Computed values

[r²SCAN molecular dynamics] cubic silicon (space group Fd-3m, #227), PKA on the Si sublattice, coordination 4 Si, 144-atom box, 0 K, recoil angle ≈3° to [311] and 32° to a PKA-to-neighbor bond vector, impact parameter b = 1.2 Å for Si 2.0 Å ahead: peak kinetic energy of the most energetic secondary recoil for a primary recoil of 20.6 eV = 5.6 eV, peak kinetic energy of the most energetic secondary recoil for a primary recoil of 22.6 eV = 6.0 eV, peak kinetic energy of the most energetic secondary recoil for a primary recoil of 24.8 eV = 6.4 eV